| crystal | system | theory | bond distance between the gold centre and the carboxyl O donor atom [angstrom] |
|---|---|---|---|
| [Au(C3H2O4)2]- in aqueous media | square planar, singlet, ligand bound by 4 carboxyl O; ligand, in any protonation state: malonate | B3LYP-D4/C-PCM with no outer waters | 2.000 |